Task: estimate the r²SCAN+rVV10 result for BaAu2F12 (space group P1).
Answer: C24 -0.1 GPa, C25 -1.2 GPa, C26 0.0 GPa, C34 -2.2 GPa, C35 -0.1 GPa and C36 -0.8 GPa

Task: estimate the r²SCAN result for L10 VPt (remark: metallic, and in good metals electrons carry most of the heat).
Answer: electron thermal conductivity k_e at 300 K (WF law) 56 W/(m K), ratio of bulk modulus to shear modulus 1.63, longitudinal wave velocity 5.31 km s⁻¹, shear wave velocity 3.08 km s⁻¹, average elastic wave velocity v_m 3.42 km s⁻¹, Θ_D 421 K and glass limit of κ_lat 1.1 W/(m K)

Task: estimate the r²SCAN result for GdBiO3 (space group #8).
Answer: average QTAIM charge of Gd 2.16 e, average QTAIM charge of Bi 1.79 e and average QTAIM charge of O -1.32 e

Task: estimate the r²SCAN result for Co2RhIr9 (space group #123).
Answer: ρλ product along the least favorable axis 10.7 ×10⁻¹⁶ Ω m²

Task: estimate the r²SCAN+rVV10 shifted to the HSE06 gap result for K3Bi3TiS8 (space group #166).
Answer: n_o(589 nm) 4.92 and refractive index along the c axis at 589 nm 2.58

Task: estimate the HSE06 result for RbCl4F (space group #15).
Answer: calculated minimum direct energy gap 3.85 eV and calculated band gap with SOC 3.65 eV

Task: estimate the r²SCAN result for NaMgAs (space group P4/nmm).
Answer: r²SCAN energy gap without spin-orbit interaction 1.70 eV

Task: estimate the HSE06 result for Li2BrCl (space group #156).
Answer: calculated minimum direct energy gap 6.36 eV, calculated band gap with SOC 6.18 eV and calculated spin-orbit-corrected direct band-gap energy 6.18 eV